LAK on r²SCAN geometries gives a Ga atom (bonded to 5 O at 1.85 to 2.12 Å) in amorphous InGaZnO4 generated with a cooling rate of 270 K/ps (quenched sample no. 8, free of defects) (remark: such values missed their lab check; a learned potential made the glass) a quadrupole coupling C_Q of ⁷¹Ga of -29.7 MHz.
LAK on r²SCAN geometries predicts that a Ga atom (with a share of the trapped electrons; neighbours O at 1.85, 1.87 and 1.90 Å; nearest metal In at 2.57 Å; 3.33 Å from the defect) at interstitial H (charge -1; as a hydroxyl; nearest metals Ga at 2.4 Å, Ga at 2.5 Å, Zn at 2.6 Å, Zn at 2.7 Å and In at 2.8 Å) in amorphous In-Ga-Zn-O (In:Ga:Zn = 1:3:2) (remark: such values missed their lab check; a learned potential made the glass; metals trap two of the electrons, and in HSE06 such forms are almost never as stable as charge +1) has a quadrupole coupling C_Q of ⁷¹Ga of -17.3 MHz and a field-gradient asymmetry η of 0.26.
HSE06 on r²SCAN geometries predicts that a Ga atom (bonded to 4 O; 2.68 Å from the defect) at an O vacancy holding two H (charge 0; as two H on metals; the missing O was bonded to 3 Ga; nearest metals Ga at 1.6 Å, Ga at 1.8 Å, Ga at 2.7 Å, Ga at 2.8 Å and Ga at 3.4 Å) in amorphous Ga2O3 (remark: such values missed their lab check; a learned potential made the glass; the sign means little, as η is near 1) has a quadrupole coupling C_Q of ⁷¹Ga of 5.8 MHz.
r²SCAN gives a Ga atom (bonded to 5 O; to 4 O without the defect; 3.50 Å from the defect) at an O vacancy (charge 0; the missing O was bonded to 2 In and 2 Ga; nearest metals Ga at 1.8 Å, In at 1.8 Å, Ga at 2.2 Å, In at 2.8 Å and Ga at 3.5 Å) in amorphous In-Ga oxide (In:Ga = 1:2) (remark: such values missed their lab check; a learned potential made the glass; includes a lasting rearrangement of the glass) a quadrupole coupling C_Q of ⁷¹Ga of -18.8 MHz and a field-gradient asymmetry η of 0.34.
r²SCAN gives a Ga atom (bonded to 4 O at 1.82 to 1.86 Å) in amorphous In-Ga-Zn oxide (In:Ga:Zn = 1:1:4) (defect-free, quenched sample 1) (remark: such values missed their lab check; a learned potential made the glass) a quadrupole coupling C_Q of ⁷¹Ga of -12.0 MHz and a field-gradient asymmetry η of 0.33.
HSE06 on r²SCAN geometries predicts that a Ga atom (bonded to 4 O; 3.54 Å from the defect) at an O vacancy (charge +2; the missing O was bonded to 2 In and 2 Zn; nearest metals Zn at 1.8 Å, Zn at 2.1 Å, In at 2.3 Å, In at 2.7 Å and Ga at 3.3 Å) in amorphous In-Ga-Zn-O (In:Ga:Zn = 2:1:1) (remark: such values missed their lab check; a learned potential made the glass; includes a lasting rearrangement of the glass) has a quadrupole coupling C_Q of ⁷¹Ga of 10.4 MHz.
r²SCAN predicts that a Ga atom (bonded to 4 O at 1.84 to 1.93 Å) in amorphous In-Ga-Zn-O (In:Ga:Zn = 1:3:6) (quenched sample no. 3, free of defects) (remark: such values missed their lab check; a learned potential made the glass) has a quadrupole coupling C_Q of ⁷¹Ga of 18.2 MHz and a field-gradient asymmetry η of 0.21.
LAK on r²SCAN geometries gives a Ga atom (bonded to 5 O; 3.54 Å from the defect) at an O vacancy (charge 0; the missing O was bonded to 2 In and 1 Ga; nearest metals In at 1.8 Å, In at 2.3 Å, Ga at 3.0 Å, Ga at 3.1 Å and Ga at 3.3 Å) in amorphous InGaO_x (In/Ga = 1/1) (remark: such values missed their lab check; a learned potential made the glass) a quadrupole coupling C_Q of ⁷¹Ga of 8.5 MHz.